Computed values

compound, case, functional, remark, mean travel of the anions relative to the cations [Å], effective charge of an anion over its travel [e]
"HfO2:Pr (Pca2₁, 6.25% cation-site substitution, 1.56% of O sites vacant for charge balance)", "stress-free, one quasi-random Hf30Pr2O63 cell, uniform polarization reversal with the polar and spacer layers swapping roles", r2SCAN+rVV10, -, 0.529, -1.94
polar orthorhombic (Pca21) Hf0.5Zr0.5O2 with C on 3.12% of the anion sites and compensating vacancies on 3.12% of the O sites, "stress-free, one quasi-random Hf16Zr16C2O60 cell, uniform polarization reversal with the polar and spacer layers swapping roles", r2SCAN+rVV10, -, 0.499, -2.02
"HfO2:Ca (Pca2₁, 6.25% cation-site substitution, 3.12% of O sites vacant for charge balance)", "(001) film at -2% biaxial strain, one quasi-random Hf30Ca2O62 cell, uniform polarization reversal through the tetragonal structure", r2SCAN+rVV10, -, 0.490, -2.03
polar orthorhombic (Pca21) Hf0.5Zr0.5O2 with Si on 6.25% of the cation sites and uncompensated vacancies on 1.56% of the O sites, "stress-free, one quasi-random Hf15Zr15Si2O63 cell, uniform polarization reversal through the tetragonal structure", r2SCAN+rVV10, the tetragonal structure is distorted, 0.454, -2.01
wurtzite ZnO with Ca on 25% of the cation sites, "(0001) film at 0% biaxial strain, one quasi-random Zn36Ca12O48 cell, uniform polarization reversal through the layered hexagonal structure", r2SCAN+rVV10, -, 1.101, -2.03
polar orthorhombic (Pca21) ZrO2 with La on 3.12% of the cation sites and V on 3.12% of the cation sites, "stress-free, one quasi-random Zr30LaVO64 cell, uniform polarization reversal with oxygen crossing the cation planes, through Pbcm", r2SCAN+rVV10, -, 0.756, -2.03
"(Mg, Hf)-codoped w-Al0.75Sc0.25N with Mg on 8.33% and Hf on 8.33% of cation sites", "stress-free, one quasi-random Al28Sc12Hf4Mg4N48 cell, uniform polarization reversal through the layered hexagonal structure", r2SCAN+rVV10, -, 1.012, -3.03
wurtzite AlN with Sr on 12.5% of the cation sites and Ge on 12.5% of the cation sites, "stress-free, one quasi-random Al36Sr6Ge6N48 cell, uniform polarization reversal through the layered hexagonal structure", r2SCAN+rVV10, -, 1.219, -2.99